First-principles data

[HSE06 hybrid DFT] Nb3Cr(110) (space group Fm-3m, No. 225), 6.7 Å thick (remark: doubtful: it includes the strain energy of another functional's geometry): surface energy = 2.50 J/m²